Formula & Case & Functional & Remark & Result \\
\hline
uncovered (111) face of aluminum & C atom (in CO; bonded to O, and to Al of the surface) of the adsorbed product of the step CCTBA → CO* + C11H10Co2O5* (CCTBA dissociates at its Co-C bond), at a coverage of 0.91/nm² & PBEsol ΔSCF on r2SCAN+rVV10 geometries & not checked against measurements; the product may have lower forms & core-level C 1s binding-energy shift (relative to C bonded to O and Co in gaseous CCTBA, a mean over 6 such atoms, after adding the adsorbate-free surface's work function) -3.36 eV \\
Ni(dmap)2 adsorbed on Ni/Si-terminated NiSi(111) precovered with 10.4 O per nm² & 1.54 nm² cell, dmap: 1-dimethylamino-2-propoxide & rev-vdW-DF2 & the surface itself rearranges; the layer rearranges into a lower form than its reference; an adsorbed state may be short-lived; the layer has a lower arrangement that the search missed; may include a further rebuilding of the surface & longest Ni-N bond length within the adsorbate 2.21 Å; longest C-N bond length within the adsorbate 1.49 Å \\